Computed values

When orthorhombic LaYGa₃ [Cmcm] is calculated with r2SCAN, the free-carrier plasma frequency is 2.63 eV, the RMS Fermi velocity is 4.04 ×10⁵ m/s, the ρλ is 30.1 ×10⁻¹⁶ Ω m², the lowest plasma frequency ωp is 1.80 eV, the largest principal plasma frequency is 3.33 eV and the ρλ along the most favorable axis is 19.6 ×10⁻¹⁶ Ω m².

When VCr3Ga2C2 [P3m1] is calculated with r2SCAN, the ΔHf is -0.21 eV per atom.

We ran r2SCAN on orthorhombic CaY₂Au₃In₃ [Amm2] and found that its ⟨q_Bader⟩(Ca) is 1.39 e, its ⟨q_Bader⟩(Y) is 1.73 e, its ⟨q_Bader⟩(Au) is -1.60 e and its ⟨q_Bader⟩(In) is -0.02 e.

We ran r2SCAN on ScZrTi2Sb2 [I4mm] and found that its DOS(EF) is 0.45 per eV per atom.

We ran r2SCAN on Ba3TiIr2O9 [P63/mmc] and found that its shear modulus G is 66.2 GPa, its modulus of elasticity is 173 GPa, its Poisson ratio (ν) is 0.31, its mass density is 8.16 g/cm³, its bulk modulus B is 151 GPa and its universal elastic anisotropy (AU) is 0.10.

When trigonal SrAlSiH [P3m1] is calculated with r2SCAN, the energy separation between the two highest valence bands is 0.12 eV.

When triclinic Sr₃Fe₃N₅ [P1̄] is calculated with r2SCAN, the hull distance is 0.0 meV per atom, the cohesive energy (E_coh) is 4.59 eV per atom and the mass density is 5.11 g/cm³.

When monoclinic CaFe₃N₃ [P2₁/m] is calculated with r2SCAN, the pressure derivative of the band gap is -7.6 meV/GPa, the theoretical volume deformation potential of the band gap aV is 0.77 eV, the theoretical volume deformation potential of the minimum direct band gap is 0.64 eV, the d(log moment)/d(log volume) is 0.56 and the bulk modulus B is 101 GPa.